DFT results

formula & symmetry & functional & calculated band-gap energy [eV] \\
\hline
stannite InZn$_{2}$CuSe$_{4}$ & - & DD-RSH-CAM with spin-orbit coupling & 2.05 \\
Y3CoO6 & Cmc21 & r2SCANh & 2.52 \\